| crystal | symmetry | case | observed | method | result |
|---|---|---|---|---|---|
| Li2Ir | P6/mmm | - | - | r²SCAN | crystallographic density D<sub>x</sub> 8.66 g/cc; E<sub>coh</sub> per atom 3.64 eV atom⁻¹; DOS(E<sub>F</sub>) 0.194 per eV per atom |
| MgSn<sub>2</sub>Sb<sub>3</sub> | Immm, no. 71 | - | - | r²SCAN | crystallographic density D<sub>x</sub> 6.20 g/cc; E<sub>compound</sub> − E<sub>competing</sub> phases 112 meV/atom; E<sub>coh</sub> per atom 2.69 eV atom⁻¹; DOS(E<sub>F</sub>) 0.56 per eV per atom |
| PuB2 | P6/mmm | - | density 12.67 g/cm³ (hexagonal, theoretical density from lattice) | r²SCAN | crystallographic density D<sub>x</sub> 12.48 g/cc; E<sub>compound</sub> − E<sub>competing</sub> phases 26 meV/atom; E<sub>coh</sub> per atom 5.69 eV atom⁻¹; DOS(E<sub>F</sub>) 0.77 per eV per atom |
| CaAgBiTe3 | P3m1 | - | - | r2SCAN+rVV10 | crystallographic density D<sub>x</sub> 6.69 g/cc; E<sub>coh</sub> per atom 3.29 eV atom⁻¹ |
| Mg<sub>2</sub>CdB<sub>2</sub> | R-3m, no. 166 | - | - | r2SCAN+rVV10 | crystallographic density D<sub>x</sub> 4.34 g/cc; E<sub>compound</sub> − E<sub>competing</sub> phases 28 meV/atom; E<sub>coh</sub> per atom 3.64 eV atom⁻¹; DOS(E<sub>F</sub>) 0.22 per eV per atom |
| ScSiSe | P4/nmm | - | - | GGA-PBEsol | crystallographic density D<sub>x</sub> 4.67 g/cc; E<sub>compound</sub> − E<sub>competing</sub> phases 73 meV/atom; DOS(E<sub>F</sub>) 0.41 per eV per atom |
| BaHgZn<sub>4</sub> | P6/mmm, no. 191 | non-spin-polarized | - | r²SCAN | crystallographic density D<sub>x</sub> 7.47 g/cc; E<sub>coh</sub> per atom 1.55 eV atom⁻¹; DOS(E<sub>F</sub>) 0.465 per eV per atom |
| Hf<sub>3</sub>Zr<sub>2</sub>C<sub>2</sub> | Cm, no. 8 | - | - | r²SCAN | crystallographic density D<sub>x</sub> 10.15 g/cc; E<sub>compound</sub> − E<sub>competing</sub> phases 20 meV/atom; E<sub>coh</sub> per atom 7.21 eV atom⁻¹; DOS(E<sub>F</sub>) 0.42 per eV per atom |
| FeGa2N3 | I-4m2 | - | - | r²SCAN | crystallographic density D<sub>x</sub> 5.79 g/cc; E<sub>compound</sub> − E<sub>competing</sub> phases 44 meV/atom; E<sub>coh</sub> per atom 4.56 eV atom⁻¹ |
| DyBiO<sub>2</sub>Cl<sub>2</sub> | P4mm, no. 99 | - | - | HSE | crystallographic density D<sub>x</sub> 7.40 g/cc; E<sub>compound</sub> − E<sub>competing</sub> phases 16 meV/atom |
| Na<sub>16</sub>Ga<sub>4</sub>GeTe<sub>12</sub> | I23, no. 197 | - | - | r²SCAN | crystallographic density D<sub>x</sub> 3.90 g/cc; E<sub>compound</sub> − E<sub>competing</sub> phases 63 meV/atom; E<sub>coh</sub> per atom 2.69 eV atom⁻¹ |
| PdCdAs | I4/mmm | - | - | r²SCAN | crystallographic density D<sub>x</sub> 8.61 g/cc; E<sub>coh</sub> per atom 3.00 eV atom⁻¹; DOS(E<sub>F</sub>) 0.267 per eV per atom |